A vacant chlorine site in Ba(NO<sub>3</sub>)Cl [Pnma] (μ<sub>i</sub> fixed by the host's decomposition phases) was studied in r²SCAN with HSE06 band edges, where its formation energy with Fermi level in mid gap equals 0.08 eV.

Within r²SCAN with HSE06 band edges, a germanium atom occupying a tin lattice site in Ta<sub>2</sub>RuPtSn<sub>2</sub> [I-42d] (Δμ at the growth limit of lowest defect ΔH<sub>f</sub>) is found to have a formation energy with Fermi level in mid gap of 0.16 eV.

A magnesium atom occupying an yttrium lattice site in yttrium fluoride [P6<sub>3</sub>/m] (Δμ at the growth limit of lowest defect ΔH<sub>f</sub>) was studied in r²SCAN with HSE06 band edges, where its formation energy with Fermi level in mid gap equals -0.62 eV.

Within r²SCAN+rVV10 with HSE06 band edges, Se vacancy in AsSe2 [C2] (site 4c at 0.03 0.28 0.93, in the growth that favours it most) (remark: further charges may be stable; From another starting structure this defect rearranged the whole cell, so a lower form exists, its energies are upper limits, and its levels may be wrong) is found to have a formation energy with Fermi level in mid gap of 0.64 eV.

A samarium atom occupying a copper lattice site in Cu<sub>2</sub>MoSe<sub>4</sub> [P-42m] (Δμ at the growth limit of lowest defect ΔH<sub>f</sub>) was studied in r²SCAN+rVV10 with HSE06 band edges (remark: further charges may be stable), where its formation energy with Fermi level in mid gap equals 3.18 eV.

Interstitial O in PbTeO3 [P41] (in the growth that favours it most) was studied in r²SCAN with HSE06 band edges (remark: further charges may be stable), where its formation energy with Fermi level in mid gap equals 0.95 eV.

Within r²SCAN+rVV10 with HSE06 band edges, a tin atom occupying an indium lattice site in indium(III) telluride [I4<sub>1</sub>md] (Δμ at the growth limit of lowest defect ΔH<sub>f</sub>) is found to have a formation energy with Fermi level in mid gap of 0.76 eV.

A dysprosium atom occupying a strontium lattice site in Sr<sub>2</sub>InNbO<sub>6</sub> [P2<sub>1</sub>/c] (Δμ at the growth limit of lowest defect ΔH<sub>f</sub>) was studied in r²SCAN with HSE06 band edges (remark: further charges may be stable), where its formation energy with Fermi level in mid gap equals -0.17 eV.

Within r²SCAN with HSE06 band edges, a nitrogen atom occupying an oxygen lattice site in CaAu<sub>2</sub>O<sub>4</sub> [I4<sub>1</sub>/a] (μ<sub>i</sub> fixed by the host's decomposition phases) is found to have a formation energy with Fermi level in mid gap of 3.71 eV.

Within r²SCAN with HSE06 band edges, a phosphorus atom occupying a silicon lattice site in BaSi<sub>4</sub>O<sub>9</sub> [P-6c2] (Wyckoff site 6k, x = 0.45, y = 0.03, z = 0.25, growth conditions minimizing the defect formation energy) is found to have a formation energy with Fermi level in mid gap of 0.82 eV.

Within r²SCAN+rVV10 with HSE06 band edges, an antimony-on-sulfur antisite in CdAl<sub>4</sub>Sb<sub>4</sub>S [R3m] (Δμ at the growth limit of lowest defect ΔH<sub>f</sub>) is found to have a formation energy with Fermi level in mid gap of 0.14 eV.

An indium atom occupying a cadmium lattice site in ordered Mg<sub>0.5</sub>Cd<sub>0.5</sub>Te<sub>0.25</sub>Se<sub>0.75</sub> [C2] (Δμ at the growth limit of lowest defect ΔH<sub>f</sub>) was studied in r²SCAN+rVV10 with HSE06 band edges (remark: further charges may be stable), where its formation energy with Fermi level in mid gap equals -0.13 eV.